Computed values

r²SCAN gives LiAlO2 (space group Pmmn) a magnetic moment of 0.00 Bohr magnetons per atom.

r²SCAN predicts that K5IO6 (space group Cm) has a magnetic moment of 0.00 Bohr magnetons per atom.

PBE predicts that Sr2CaN6 (space group C2/m) has a magnetic moment of 0.00 Bohr magnetons per atom.

r²SCAN gives PmAu5Zn (space group I-4m2) (remark: 4f moments left out) a magnetic moment of 0.00 Bohr magnetons per atom.

PBE gives BaMnCrF7 (space group Imma) a magnetic moment of 0.00 Bohr magnetons per atom.

r²SCAN gives Li3RuO4 (space group P2/c) a magnetic moment of 0.00 Bohr magnetons per atom.

r²SCANh predicts that Ag2PS3 (space group C2/m) has a magnetic moment of 0.00 Bohr magnetons per atom.

r²SCAN gives LaMoO3 (space group Pnma) a magnetic moment of 0.00 Bohr magnetons per atom.

r²SCAN predicts that Fe2NiPd2Pt3 (space group Pmmm) has a magnetic moment of 1.21 Bohr magnetons per atom.

PBE predicts that Fe3Al3O8 (space group R-3m) has a magnetic moment of 0.00 Bohr magnetons per atom.

PBE gives AgBaHoTe3 (space group Cmcm) (remark: 4f moments left out) a magnetic moment of 0.00 Bohr magnetons per atom.

r²SCAN predicts that NaCu4S4 (space group C2/m) has a magnetic moment of 0.00 Bohr magnetons per atom.

PBEsol gives Li2Ag4O3 (space group C2/m) a magnetic moment of 0.00 Bohr magnetons per atom.

r²SCAN+rVV10 predicts that NaNdSe2 (space group P-3m1) (remark: 4f moments left out) has a magnetic moment of 0.00 Bohr magnetons per atom.

r²SCAN gives BaSi2 (space group P6/mmm) a magnetic moment of 0.00 Bohr magnetons per atom.

r²SCAN gives MnB4 (space group Pnnm) a magnetic moment of 0.00 Bohr magnetons per atom.

PBE gives Ba2CaSeO6 (space group Fm-3m) a magnetic moment of 0.00 Bohr magnetons per atom.

r²SCAN gives Te2O5 (space group P2_1) a magnetic moment of 0.00 Bohr magnetons per atom.

HSE06 gives Mg3Zn2BeN4 (space group I2_12_12_1) a magnetic moment of 0.00 Bohr magnetons per atom.

r²SCAN gives Sr3Rh7Cu8 (space group Cmmm) a magnetic moment of 0.00 Bohr magnetons per atom.

r²SCAN+rVV10 gives CsBrF (space group I4/mmm) a magnetic moment of 0.00 Bohr magnetons per atom.

r²SCAN gives Cs2PdClF3 (space group Amm2) a magnetic moment of 0.00 Bohr magnetons per atom.

HSE06 predicts that ordered Sc0.5Al0.5N (space group P3m1) has a magnetic moment of 0.00 Bohr magnetons per atom.

r²SCAN+U+rVV10 gives Mg2Mn2AsCl5 (space group P-3m1) a magnetic moment of 0.00 Bohr magnetons per atom.